Calculated properties

* In₈Al₁₅GeAs₂₀Sb₄ (P3m1): AM05 (remark: doubtful: the moment doesn't fit the electron count, so bands are partly filled on this k-mesh) largest local magnetic moment (spin contribution) 0.095 μB
* Ga2Si2O7 (C2/m), (110) surface, 4.8 Å film: HSE06 EA 4.05 eV